First-principles data

| crystal | symmetry | theory | result |
|---|---|---|---|
| CuRh₂Nb | P4/mmm | r²SCAN | interband ε2 (3 eV) 29; interband ε2 (5 eV) 9.1 |
| Ga₄IrZr | Cmcm | r²SCAN | interband ε2 (0.5 eV) 58; interband ε2 (0.75 eV) 52; interband ε2 (1 eV) 37; interband ε2 (1.25 eV) 31; interband ε2 (1.5 eV) 33; interband ε2 (2 eV) 27 |
| Ti3Nb3Ge2Si | P-62m | r²SCAN | interband ε2 (0.5 eV) 58; interband ε2 (0.75 eV) 39; interband ε2 (1 eV) 33; interband ε2 (1.25 eV) 32; interband ε2 (1.5 eV) 33; interband ε2 (2 eV) 30 |
| Al₉LaSr₂ | R3̄m | r²SCAN | interband ε2 (3 eV) 17; interband ε2 (5 eV) 4.6 |
| NbVWMo | F-43m | r²SCAN | interband ε2 (3 eV) 21; interband ε2 (5 eV) 19 |
| VTiC₂ | P6₃/mmc | r²SCAN | interband ε2 (3 eV) 14; interband ε2 (5 eV) 10 |
| Pd2PtGe2 | Cmc21 | r²SCAN | interband ε2 (0.5 eV) 63; interband ε2 (0.75 eV) 51; interband ε2 (1 eV) 42; interband ε2 (1.25 eV) 35; interband ε2 (1.5 eV) 26; interband ε2 (2 eV) 19 |
| Al₅PdRh₄ | P4/mmm | r²SCAN | interband ε2 (3 eV) 8.8; interband ε2 (5 eV) 5.3 |
| PdIrCa₂N | P4/mmm | r²SCAN | interband ε2 (0.5 eV) 52; interband ε2 (0.75 eV) 47; interband ε2 (1 eV) 33; interband ε2 (1.25 eV) 21; interband ε2 (1.5 eV) 15; interband ε2 (2 eV) 12 |
| Ti4AsN3 | P63/mmc | r²SCAN | interband ε2 (0.5 eV) 89; interband ε2 (0.75 eV) 63; interband ε2 (1 eV) 68; interband ε2 (1.25 eV) 48; interband ε2 (1.5 eV) 39; interband ε2 (2 eV) 18 |
| ScY₂CaAs₄ | P2/m | r²SCAN | interband ε2 (0.5 eV) 6.9; interband ε2 (0.75 eV) 21; interband ε2 (1 eV) 12; interband ε2 (1.25 eV) 13; interband ε2 (1.5 eV) 11; interband ε2 (2 eV) 7.5 |
| La3Ni2Rh2Ge4 | Immm | r²SCAN | interband ε2 (0.5 eV) 46; interband ε2 (0.75 eV) 48; interband ε2 (1 eV) 30; interband ε2 (1.25 eV) 21; interband ε2 (1.5 eV) 19; interband ε2 (2 eV) 15 |
| PdNiMg₂Ge₂ | Ibam | r²SCAN | interband ε2 (0.5 eV) 67; interband ε2 (0.75 eV) 36; interband ε2 (1 eV) 25; interband ε2 (1.25 eV) 16; interband ε2 (1.5 eV) 8.3; interband ε2 (2 eV) 11 |
| ZnCu₈Sc₃ | R3m | r²SCAN | interband ε2 (3 eV) 12; interband ε2 (5 eV) 7.7 |
| GaCoLaN | P4/nmm | r²SCAN | interband ε2 (0.5 eV) 19; interband ε2 (0.75 eV) 30; interband ε2 (1 eV) 30; interband ε2 (1.25 eV) 26; interband ε2 (1.5 eV) 21; interband ε2 (2 eV) 13 |
| WNb₂B₂ | P4/mbm | r²SCAN | interband ε2 (0.5 eV) 64; interband ε2 (0.75 eV) 50; interband ε2 (1 eV) 41; interband ε2 (1.25 eV) 37; interband ε2 (1.5 eV) 31; interband ε2 (2 eV) 24 |